First-principles data

compound  space group  method  remark  ΔE_mix vs. Pmm2 RhAgCu5Al and Pmm2 RhAgCu5Ta [meV per atom]
orthorhombic Rh2Ag2Cu10TaAl  No. 42  optB88-vdW  doubtful: it includes the strain energy of another functional's geometry  13.55